DFT results

rev-vdW-DF2 run on AlH2Br* → AlHBr* + H* step on Al-terminated D0₂₃-ZrAl3(110) finished: breaking Al-H bond distance at the TS = 3.01 Å, transition-state imaginary-mode wavenumber with immobile slab atoms, sign dropped = 275 cm-1, q_ads(TS), net Bader charge = -1.39 e, change in forward activation energy on including zero-point energy = -0.06 eV